First-principles data

Q: What does revPBE give for a freestanding sheet of ReSSe (remark: doubtful)?
A: The vacuum work function is 4.04 eV.